Simulation summary

Crystal  System  Theory  Remark  Result
near-interfacial arsenic vacancy in the HfO2/GaAs(110) system  at 3.1 Å into GaAs off interface 1, the GaAs (110) upper face bordering HfO2, with bonds to 4 Ga  HSE06  one site in one model; a metastable level; the defect moves or rebonds away from this site; this method missed its lab check  transition level above valence band of amorphous HfO2 (0/-1) 3.83 eV; transition level below conduction band of amorphous HfO2 (0/-1) 1.72 eV
interstitial O near the interface of amorphous HfO2 on amorphous Al2O3  0.3 Å into the amorphous Al2O3 from interface 2, bonded to 2 Al + 1 Hf at charge 0, bonded to 2 Al + 1 Hf at charge -2  HISS  one site in one model; a metastable level in HSE06; the same calculation in HSE06 missed its lab check  transition level above valence band of amorphous HfO2 (0/-1) 3.20 eV
O-vacancy defect with H and F added, near the a-HfO2/a-SiO2 heterointerface  distance from interface 1 into the amorphous HfO2: 1.2 Å  r²SCAN  one site in one model; the same calculation in HSE06 missed its lab check  transition level above valence band of amorphous HfO2 (+2/0) 2.45 eV
near-interfacial O_i defect in an a-HfO2/a-In3GaZn2O8 stack  in a-In3GaZn2O8 4.3 Å from interface 2, nearest neighbours 1 In + 2 O when q = +2, 3 In + 1 Zn when q = -2  HSE06  one site in one model; a metastable level; the glass itself may hold the carrier; includes a wider rearrangement of the stack; not converged with the cell's size; this method missed its lab check  transition level above valence band of amorphous HfO2 (-1/-2) 1.01 eV; transition level below conduction band of amorphous HfO2 (-1/-2) 4.55 eV
substitutional nitrogen (N_O) near the interface in an amorphous HfO2-on-InGa3Zn2O8 stack, both layers amorphous  5.5 Å from interface 1 in a-HfO2, coordinated by 4 Hf  HSE06  one site in one model; a metastable level; includes a wider rearrangement of the stack; this method missed its lab check  transition level above valence band of amorphous HfO2 (+1/0) 1.98 eV; transition level below conduction band of amorphous HfO2 (+1/0) 3.57 eV